First-principles data

GdTeI in Pmmn by r²SCAN -> G-modulus 10 GPa, elastic modulus 25 GPa
Pd24IrCo7 in Pm-3m by r²SCAN -> G-modulus 69 GPa, elastic modulus 185 GPa
Mn2O5P in C2/c by r2SCAN+U -> G-modulus 64 GPa, elastic modulus 166 GPa
Cr2AlBa2F11 in P3_2 by r2SCAN+U -> G-modulus 23 GPa, elastic modulus 60 GPa
Au4Ag3 in Immm by r2SCAN+rVV10 -> G-modulus 32 GPa, elastic modulus 89 GPa
Hf4N in Cmce by r²SCAN -> G-modulus 85 GPa, elastic modulus 211 GPa
In31AgTe16Se32 in Cm by r2SCAN+rVV10 -> G-modulus 11 GPa, elastic modulus 27 GPa
Be4MnTi in F-43m by r²SCAN -> G-modulus 142 GPa, elastic modulus 311 GPa
ZnPd6Zr in P4/mmm by r²SCAN -> G-modulus 59 GPa, elastic modulus 160 GPa
GaCo4Fe3 in Im-3m by r²SCAN -> G-modulus 114 GPa, elastic modulus 288 GPa
CuKSe in P6_3/mmc by r²SCAN -> G-modulus 25 GPa, elastic modulus 63 GPa
perovskite TcCaO3 by PBEsol -> G-modulus 84 GPa, elastic modulus 220 GPa
Al2CO in R-3m by r²SCAN -> G-modulus 137 GPa, elastic modulus 335 GPa
Ga5GeSb3Te in P1 by r2SCAN+rVV10 -> G-modulus 34 GPa, elastic modulus 85 GPa
stannite-type HgCu2SiTe4 by r2SCAN+rVV10 -> G-modulus 24 GPa, elastic modulus 63 GPa
Mn2TeO6 in P4_2/mnm by r²SCAN -> G-modulus 77 GPa, elastic modulus 203 GPa